Computed values

Calculations on stoppaniite (Fe2Be3Si6O18) with r²SCAN+U yield a formation energy per atom of -2.86 eV atom⁻¹. Calculations on triclinic MnSi3P5 [P1] with r2SCAN meta-GGA yield a formation energy per atom of -0.21 eV atom⁻¹.